First-principles data

[DFT (r2SCAN)] rhombohedral HfTi6Sn4 (R-3m) (remark: metallic, and in good metals electrons carry most of the heat): B/G ratio = 2.45, longitudinal speed of sound = 4.82 km s⁻¹, vt = 2.48 km s⁻¹, average sound speed v_avg = 2.77 km s⁻¹, θD = 308 K, κL,min = 0.75 W/mK